Simulation summary

## BaAgBr6 (space group C2/m)
DFT-HSE06 results
computed band gap: 0.00 eV

## HHgOF (space group Pmn2_1)
DFT-r2SCAN results
computed band gap: 0.64 eV

## strontium peroxide (SrO2) (space group I4/mmm), +2% uniaxial strain along [100], other dimensions held
DFT-HSE06 results
average nearest-neighbor distance: 1.849 angstrom
minimum first-shell distance around Sr: 2.613 angstrom
maximum first-shell bond length around strontium: 2.632 angstrom

## Cd2Hg2Te3S (space group P1), -3% uniaxial strain along [001], other dimensions held
mBEEF results
strain energy Es: 5.113 meV per atom
tension-positive uniaxial stress: -1.628 GPa